First-principles data

Compound & Symmetry & System & Method & Remark & Result \\
\hline
LuBiGa2O6 & P4/mmm & - & r2SCAN & doubtful & hole mass (harmonic mean over directions) 1.858 m_e \\
InAlN2 & P3m1 & - & PBE+D3(BJ) & - & hole mass (harmonic mean over directions) 0.428 m_e \\
magnesium zinc oxide Mg$_4$ZnO$_5$ & I4/m & - & r2SCAN & doubtful & hole mass (harmonic mean over directions) 2.280 m_e \\
zinc-blende beryllium sulfide & F$\bar{4}$3m & -1% uniaxial strain along [001] & PBE & - & hole mass (harmonic mean over directions) 0.461 m_e; energy relative to the unstrained cell 0.563 meV/atom; uniaxial stress, positive in tension -1.216 GPa \\
indium arsenate & P3$_1$21 & - & PBEsol & doubtful & hole mass (harmonic mean over directions) 5.545 m_e \\
scandium indium gallium oxide ScInGa$_2$O$_6$ & R3 & +1.5% biaxial strain in the (0001) plane & PBEsol & doubtful & hole mass (harmonic mean over directions) 1.978 m_e \\
SnGe5N8 & R-3m & -2.4% biaxial strain in the (11-20) plane, other dimensions held & PBE+D3(BJ) & doubtful & hole mass (harmonic mean over directions) 0.994 m_e \\
AlB3N3As & Pmm2 & - & optB88-vdW & doubtful & hole mass (harmonic mean over directions) 0.406 m_e \\